First-principles data

amorphous oxide of In and Ga in the atomic ratio 1:2, Ga atom (bonded to 4 O at 1.82 to 1.86 Å), melt-quench model no. 7, without defects; r2SCAN (remark: such values missed their lab check; a learned potential made the glass); C_Q(⁷¹Ga): 12.4 MHz; electric-field-gradient (EFG) asymmetry η: 0.87
a-In–Ga–Zn–O with cation ratio In:Ga:Zn = 1:4:1, Ga atom (bonded to 6 O; 3.73 Å from the defect) at an O vacancy (charge 0; the missing O was bonded to 1 In, 2 Ga and 1 Zn; nearest metals Ga at 1.5 Å, Zn at 1.8 Å, In at 2.3 Å, Ga at 2.8 Å and Zn at 3.1 Å); HSE06 on r2SCAN geometries (remark: such values missed their lab check; a learned potential made the glass); C_Q(⁷¹Ga): 23.5 MHz
amorphous oxide of Ga and Zn in the atomic ratio 1:1, Ga atom (bonded to 4 O; 3.07 Å from the defect) at an O vacancy holding two H (charge 0; as two H on metals; the missing O was bonded to 2 Ga and 1 Zn; nearest metals Ga at 1.8 Å, Zn at 2.0 Å, Zn at 3.0 Å, Zn at 3.1 Å and Ga at 3.2 Å); LAK on r2SCAN geometries (remark: such values missed their lab check; a learned potential made the glass; includes a lasting rearrangement of the glass); C_Q(⁷¹Ga): 18.0 MHz
amorphous oxide of In and Ga in the atomic ratio 1:5, Ga atom (bonded to 4 O; 3.57 Å from the defect) at interstitial H (charge -1; as a hydroxyl; nearest metals Ga at 2.4 Å, Ga at 2.5 Å, In at 2.6 Å, Ga at 3.0 Å and Ga at 3.1 Å); r2SCAN (remark: such values missed their lab check; a learned potential made the glass; metals trap two of the electrons, and in HSE06 such forms are almost never as stable as charge +1); C_Q(⁷¹Ga): -17.3 MHz; electric-field-gradient (EFG) asymmetry η: 0.65
amorphous oxide of Ga and Zn in the atomic ratio 2:1, Ga atom (bonded to 4 O; 3.95 Å from the defect) at interstitial H (charge -1; as a hydroxyl; nearest metals Ga at 2.5 Å, Zn at 2.5 Å, Ga at 2.5 Å, Ga at 2.7 Å and Ga at 2.8 Å); HSE06 on r2SCAN geometries (remark: such values missed their lab check; a learned potential made the glass; metals trap two of the electrons); C_Q(⁷¹Ga): 12.2 MHz
amorphous Ga-Zn oxide (Ga:Zn = 5:1), Ga atom (bonded to 5 O; to 4 O without the defect; 3.07 Å from the defect) at interstitial H (charge +1; as a hydroxyl; nearest metals Ga at 2.3 Å, Ga at 2.4 Å, Ga at 2.7 Å, Ga at 2.9 Å and Ga at 3.0 Å); HSE06 on r2SCAN geometries (remark: such values missed their lab check; a learned potential made the glass); C_Q(⁷¹Ga): -26.0 MHz
amorphous Ga2O3, Ga atom (bonded to 4 O; 3.20 Å from the defect) at an O vacancy holding one H (charge -1; as H on metal; the missing O was bonded to 3 Ga; nearest metals Ga at 1.4 Å, Ga at 1.7 Å, Ga at 2.1 Å, Ga at 3.1 Å and Ga at 3.5 Å); r2SCAN (remark: such values missed their lab check; a learned potential made the glass; metals trap two of the electrons); C_Q(⁷¹Ga): -19.0 MHz; electric-field-gradient (EFG) asymmetry η: 0.66